intermetallic TaWIr6 (space group P4/mmm) | r2SCAN+rVV10 | D(E) averaged from about 0.2 eV below to about 0.2 eV above E_F: 0.396 states/eV per atom
indium aluminum sulfide (InAlS2) (space group C2/c) | HSE06 (remark: doubtful) | orientationally averaged effective hole mass (harmonic average): 0.406 mₑ